First-principles data

* C₆H₂Cl₃I in P2₁/c: r2SCAN + spin-orbit coupling spin-orbit-induced spin splitting in the valence band 0.00 meV, valence-band linear Rashba/Dresselhaus spin-splitting coefficient 0.00 eV Å, conduction-band spin splitting Δ_c 0.00 meV, spin-splitting strength α in the conduction band 0.00 eV Å